## CsCl-type RuAl Σ3 (112)[1-10] symmetric tilt boundary with Ni replacing Ru, number of solute atoms per unit GB area = 1.15 nm⁻²
r2SCAN meta-GGA results
remark: not checked against measurements; the solute's site lies off the boundary plane
most-stable-site segregation energy, bulk RuAl same-site reference, negative when bound: 0.00 eV